Simulation summary

splitting of Ru(acac)2 adsorbed on Ru(10-15) into surface-bound Ru(CH₃C(O)CHC(CH₂)O)(acac) and one H adatom, acac: acetylacetonate | rev-vdW-DF2 (remark: this method puts whole depositions too far uphill) | reaction energy for separately adsorbed reactants and products -0.70 eV